According to HISS + transition-state theory with r2SCAN prefactors, H_i in amorphous Ga₂O₃ (realization no. 4 of the 180-atom cell) (remark: a learned potential made the glass; the activation energy is too high, to judge by measurements) has a common logarithm of the defect's effective diffusion coefficient in cm² s⁻¹, 100 °C, EF = EC, trapping at charge -1 included of -31.1, a common logarithm of the defect's effective diffusion coefficient in cm² s⁻¹, 200 °C, EF = EC, trapping at charge -1 included of -24.8, a common logarithm of the defect's effective diffusion coefficient in cm² s⁻¹, 300 °C, EF = EC, trapping at charge -1 included of -20.7 and a common logarithm of the defect's effective diffusion coefficient in cm² s⁻¹, 400 °C, EF = EC, trapping at charge -1 included of -17.7.
At the optB86b-vdW level, a 5-layer stack of InSe in AbbA BccB AbbA BccB AbbA stacking (site order: bottom to top, uppercase = anion) (remark: not checked against measurements) shows an a (fixed at the monolayer value) of 4.022 angstrom, an interlayer binding energy Eb per interface of 18.84 meV/Å^2, an out-of-plane potential difference (top minus bottom, in vacuum) of 0.0 mV and an out-of-plane 2D polarisation (positive upwards) of 0.000 pC/m.
According to RPBE//rev-vdW-DF2, *MoO(NH₃)(OH) → *MoO(NH₃) + *OH on β-Mo₂N(001) (Mo/N-terminated) (remark: this method puts whole depositions too far uphill) has a reaction energy for separately adsorbed reactants and products of 1.00 eV.
According to HSE06 on r2SCAN geometries, an H atom (of a hydroxyl; nearest O at 0.965 and 2.66 Å; its O has Zn at 2.04 Å (which has 4 O), In at 2.20 Å (6 O), Zn at 2.25 Å (4 O)) at interstitial H (charge +1; as a hydroxyl; nearest metals Zn at 2.6 Å, In at 2.7 Å, Zn at 2.8 Å, In at 2.9 Å and In at 3.2 Å) in amorphous In-Zn-O with In:Zn = 5:1 (remark: such values missed their lab check, which had only other elements; a learned potential made the glass) has a ²H quadrupole coupling C_Q (eQV_zz/h) of 0.309 MHz and an electric field gradient asymmetry parameter of 0.04.
At the r2SCAN meta-GGA level, a Re-for-La substitution (Re_La) in hexagonal La₂O₃ (space group P-3m1) shows a d_min(Re–O), q = 0 of 1.93 angstrom, a displacement of Re from the lattice site in charge state 0 of 1.02 angstrom, a d_min(Re–O), q = -1 of 2.02 angstrom, a displacement of Re from the lattice site in charge state -1 of 1.05 angstrom, a d_min(Re–O), q = -2 of 2.02 angstrom and a displacement of Re from the lattice site in charge state -2 of 1.16 angstrom.
According to transition-state theory on r2SCAN+rVV10, the reaction Mo(NMe2)4 → C8H23MoN4* + H* (by C-H scission; Mo(NMe2)4 = tetrakis(dimethylamido)molybdenum) at a full inhibitor layer of butanethiol (bound by BuSH → C4H9S* + ½ H2; 5.9 per nm²) on clean Mo(110) (10 Pa gas pressure, 1.54 nm² cell) (remark: not checked against measurements; a structure isn't fully relaxed; from a constrained structure, not a true saddle; its electronic state is in doubt; the inhibitors move aside, over an unknown barrier; with estimated vibrations) has an Arrhenius activation energy of the reaction from the adsorbed state at 250 °C of 6.55 eV, a log10 of the forward prefactor in s⁻¹ at 250 °C, with the adsorbed state as the initial state of 9.4, a common logarithm of the forward reaction rate coefficient (per second, from the adsorbed state) at 250 °C of -53.7 and a log10 of the reaction probability at 250 °C of -69.0.
At the transition-state theory on r2SCAN+rVV10 (no better than guessing on published processes) level, the initial uptake of bis(cyclopentadienyl)dimethylhafnium after the inhibitor (dimethylamino)trimethylsilane (100 Pa; a full layer wherever it stays) on bare W(110) versus amorphous Si₃N₄ with surface densities of 4.3 nm⁻² NH₂ and 4.3 nm⁻² NH (precursor gas at 10 Pa) (remark: this method missed its lab check on sticking probabilities; first steps on ideal surfaces, not a film's selectivity; one patch of a glass that a learned potential made; the slab has a lower form; this approach missed its lab check on selectivity; uptake on W(110) is rough) shows a log10 of the uptake rate ratio of W(110) to Si₃N₄ at 150 °C of -13.8 and a log10 of the uptake rate ratio of W(110) to Si₃N₄ at 250 °C of -11.4.
According to r2SCAN on r2SCAN+rVV10 geometries, a surface Ir atom (bonded to 9 Ir, and to N of the adsorbate; level with the adsorbate-free surface's top heavy atom; one of 3 alike) beside the adsorbed product of the step N2H4 → NHNH2* + H* (N2H4 dissociates at a bond to H) on clean Ir(111) (adsorbed at a surface density of 0.98 × 10¹⁴ per cm²) (remark: the product may have lower forms) has an initial-state Bader charge of Ir (no core hole) of 0.11 e and an atoms-in-molecules (AIM) charge on Ir with the core vacancy present and its charge counted of -0.05 e.
At the r2SCAN+rVV10 level, the reaction 1/2 I2(g) → I(surface) on Al(111) surface carrying 10.9 adsorbed iodine atoms per nm², with no termination before adsorption (in-plane supercell area: 0.83 nm2) (remark: this method missed its lab check; a rebuilt layer, which a real surface needn't reach) shows a mean reaction energy between zero coverage and this coverage of -1.23 eV and an incremental reaction energy, averaged from 7.3 per nm² up to this coverage of -0.90 eV.
According to r2SCAN with half a core hole, an O atom (neighbours Zn at 1.98 Å (which has 4 O), Zn at 1.99 Å (4 O), Zn at 2.06 Å (3 O), In at 2.10 Å (5 O); 2.74 Å from the defect) at an O vacancy (charge 0; the missing O was bonded to 2 In and 2 Zn; nearest metals Zn at 1.6 Å, Zn at 1.8 Å, In at 1.9 Å, In at 2.8 Å and Zn at 2.9 Å) in amorphous In-Zn-O with In:Zn = 1:3 (remark: such values missed their lab check; a learned potential made the glass) has an O K-edge onset energy relative to that of the same atom in the defect-free cell of -0.28 eV and a shift of the intensity-weighted mean energy of the O K-edge absorption vs. the same atom with the defect absent of -0.17 eV.
At the r2SCAN+rVV10 level, a (001) superlattice of rutile TiO2 and HfO2 (2 and 1 cation planes in turn, stress-free, space group P21/c, the ideal rutile cell's axes a ≤ b) (remark: not checked against measurements; the rutile cell can't hold a distortion that may lower it; functionals give different space groups) shows an a of 4.664 angstrom, a b-axis length of 4.664 angstrom, a cell parameter along the c axis of 3.042 angstrom and a V per formula unit of 33.09 Å^3.
At the rev-vdW-DF2 level, B in place of one Ti atom in the top plane of the Si/Ti-terminated C54-TiSi2(131) surface (axes a < b < c, B relaxes off the site) (remark: this method missed its lab check on pure metals; metastable, as the impurity lies lower away from the site; reference state: metastable, as the impurity lies lower away from the site) shows an energy of the impurity at this site relative to the same kind of site 4.6 Å deep (negative means more stable here) of -2.17 eV.
At the transition-state theory on optB88-vdW//r2SCAN+rVV10 level, the reaction [C4H9S]* + Hf(MeCp)2Me(OMe) → Me* + [C4H9S]Hf(MeCp)2(OMe) (Hf(MeCp)2Me(OMe) = methoxo(methyl)bis(methylcyclopentadienyl)hafnium) at a full inhibitor layer of butanethiol (bound by BuSH + OH* → C4H9S* + H2O; 3.3 per nm²) on a-HfO₂ (6.7 OH/nm²) (10 Pa gas pressure, 1.19 nm² cell) (remark: not checked against measurements; one patch of a glass that a learned potential made; with estimated vibrations) shows a lg(r_net / s⁻¹) per site, competing pathways excluded, T = 150 °C of -10.4, a lg(r_net / s⁻¹) per site, competing pathways excluded, T = 250 °C of -9.1 and a lg(r_net / s⁻¹) per site, competing pathways excluded, T = 350 °C of -8.3.
According to binary-encounter-Bethe (BEB) theory on Hartree-Fock orbitals with an ωB97M-V threshold, gaseous MoCl4I (name: tetrachloroiodomolybdenum) (remark: not checked against measurements; its ionization threshold is unsure; Hartree-Fock's electronic state may differ from DFT's) has a σ_max (total electron-impact ionization) of 20.3 Å² and an electron energy E_max at peak ionization cross section of 69 eV.
At the r2SCAN meta-GGA level, a Zn atom (bonded to 3 O; to 4 O without the defect; 2.45 Å from the defect) at an O vacancy holding two H (charge +2; as one H on metal and a hydroxyl; the missing O was bonded to 1 Ga and 2 Zn; nearest metals Ga at 1.8 Å, Zn at 2.5 Å, Zn at 2.8 Å, In at 3.1 Å and Ga at 3.7 Å) in a-InGaZnO₄ at a low density of 4.75 g/cm³ (remark: such values missed their lab check; a learned potential made the glass) shows a ⁶⁷Zn quadrupole coupling C_Q (eQV_zz/h) of 51.7 MHz and an electric field gradient asymmetry parameter of 0.26.
At the harmonic transition-state theory on RPBE//rev-vdW-DF2 level, the dissociation of adsorbed HCN into adsorbed CN and H on W(110) shows a log₁₀ of the forward rate constant kf (s⁻¹) at 200 °C of 1.5, a log₁₀ of the forward rate constant kf (s⁻¹) at 300 °C of 3.6, a log₁₀ of the forward rate constant kf (s⁻¹) at 400 °C of 5.1, a log10(k_rev/s⁻¹) at 300 °C, per site at unit coverages of 2.4 and a log₁₀ of the surface reaction probability per collision from the gas phase at 300 °C of 0.0.